Simulation summary

Calculations on the (100) surface of Tl4SrMn3F12 (Im-3m) (ending in half a plane of Tl4F2 over F, from the bulk band edges) with r2SCAN+U yield an EA of 2.02 eV.

Calculations on the (111) surface of cubic Laves phase LaAl2 (Fd-3m) (ending in half a plane of Al over La) with DFT-r2SCAN yield a scalar surface stress ½ Tr f (positive if tensile) of 2.1 N/m.

With r2SCAN+rVV10 with HSE06 band edges, we obtain for an yttrium-on-barium substitution in orthorhombic BaPdS2 (Cmcm, orthorhombic) (at the chemical potential limit most favorable to the defect) (remark: further charges may be stable) a formation energy in the +1 charge state with the Fermi level at the valence band maximum of 0.31 eV.

Calculations on a neutral S vacancy in AgS2O6F2 (P21/c) (site 4e at 0.15 0.22 0.33, S-rich) with DFT-r2SCAN yield a formation enthalpy of 7.66 eV.

Calculations on a vacant oxygen site in ilmenite-type zinc metagermanate (R-3, rhombohedral) (at the chemical potential limit most favorable to the defect) with r2SCAN with HSE06 band edges (remark: further charges may be stable) yield a midgap formation energy of 0.42 eV.

Calculations on a (001)-oriented triclinic RuMo2S4 surface (P-1, triclinic) (terminated by S over S and Ru, from the bulk band edges) with DFT-r2SCAN yield an EA of 4.92 eV.

With DFT-HSE06, we obtain for a (001)-oriented monoclinic Gd2V2O7 surface (C2, monoclinic) (terminated by O over V, from the bulk band edges) an ionization potential (IP) of 7.80 eV.

With DFT-HSE06, we obtain for a (0001)-oriented beta-molybdenum disilicide surface (terminated by MoSi2 over MoSi2, from the bulk band edges) an EA of 3.28 eV.

With DFT-r2SCAN, we obtain for the (110) surface of Ce3AlC (Pm-3m) (ending in CeAlC over 2 Ce and, on the other side, ending in 2 Ce over CeAlC) a mean surface energy γ of 1.19 J/m^2 and a tensile surface stress averaged over both faces and all in-plane directions of 1.2 N/m.

Calculations on a (001)-oriented orthorhombic NbPt2 surface (Immm, orthorhombic) (terminated by Pt over Nb) with DFT-r2SCAN yield an E_vac − EF of 5.22 eV.

With DFT-HSE06, we obtain for a random mixed crystal of YNbxTa1−xO4 (x = 0.65) (C2/c, monoclinic) a calculated energy gap including spin-orbit interaction of 5.28 eV, a calculated minimum direct energy gap of 5.52 eV and a calculated bandgap bowing coefficient b of 0.64 eV.

With r2SCAN with HSE06 band edges, we obtain for Al on In's site in In3AlO6 (R-3) (remark: further charges may be stable) a number of unpaired electrons in the +3 charge state of 1, a number of unpaired electrons in the +1 charge state of 1 and a number of unpaired electrons in the 0 charge state of 0.00.

With r2SCAN+rVV10, we obtain for the (10-2) surface of SbAs3Te6 (P21/m) (ending in Te over SbTe) an outward relaxation of surface Te atoms relative to the slab center of 0.03 Å.

Calculations on a (100)-oriented orthorhombic CaNiGe2 surface (Cmcm, orthorhombic) (terminated by CaNiGe2 over CaNiGe2) with DFT-r2SCAN yield a scalar surface stress ½ Tr f (positive if tensile) of 0.9 N/m.

Calculations on an interstitial hydrogen atom adjacent to a beryllium-on-gallium substitution in ZB gallium arsenide with DFT-HSE06 yield a pairing energy (positive = bound) for (Be_{Ga}–H_{i}) (q = 0) formed from Be_{Ga} (q = -1) + H_{i} (q = +1) of 0.69 eV.

With r2SCAN+rVV10 with HSE06 band edges, we obtain for a bromine-on-selenium substitution in tetragonal Ga2SbSe4 (P4/nnc, tetragonal) (at the chemical potential limit most favorable to the defect) a midgap formation energy of 0.90 eV.

Calculations on an antimony-on-tin substitution in monoclinic Cu2HgSnTe2Se2 (C2, monoclinic) (at the chemical potential limit most favorable to the defect) with r2SCAN+rVV10 with HSE06 band edges (remark: further charges may be stable) yield a formation energy in the +1 charge state with the Fermi level at the valence band maximum of 0.35 eV.

With r2SCAN with HSE06 band edges, we obtain for a barium-on-rubidium substitution in monoclinic rubidium lanthanum tungstate (C2/m, monoclinic) (at the chemical potential limit most favorable to the defect) (remark: further charges may be stable) a formation energy in the +1 charge state with the Fermi level at the valence band maximum of -3.49 eV and a formation energy in the 0 charge state with the Fermi level at the valence band maximum of 0.67 eV.

With DFT-r2SCAN, we obtain for a (110)-oriented orthorhombic MgCd2O3 surface (Cmc2_1, orthorhombic) (terminated by O over Cd, from the bulk band edges) an EA of 4.89 eV.

With r2SCAN+rVV10 with HSE06 band edges, we obtain for an iodine-on-selenium substitution in monoclinic bismuth diselenide (C2/m, monoclinic) (4i, frac. coords. 0.31 0 0.38, growth conditions minimizing the defect's E_form) a midgap formation energy of 1.06 eV.

With DFT-r2SCAN, we obtain for a titanium–oxygen divacancy in rutile titanium dioxide (P4_2/mnm, tetragonal) (remark: sensitive to the host's soft mode) a pairing energy (positive = bound) for (Va_{O}–Va_{Ti}) (q = -2) formed from Va_{O} (q = +2) + Va_{Ti} (q = -4) of 0.98 eV.

Calculations on a (201)-oriented cubic holmium oxide surface (Ia-3, cubic) (terminated by O over Ho, HoO2, 2 O and O) with DFT-r2SCAN yield a surface formation energy of 2.01 J/m^2.

Calculations on orthorhombic CdSiAsP (I2_12_12_1, orthorhombic) with r2SCAN with HSE06 band edges yield a p-type pinning level above the valence band edge of -0.16 eV and an n-type Fermi-level limit below the conduction band edge of 0.13 eV.

With DFT-HSE06, we obtain for a (010)-oriented orthorhombic BaAg2SiS4 surface (I222, orthorhombic) (terminated by 2 S over BaAg2Si, from the bulk band edges) an ionization potential (IP) of 5.38 eV.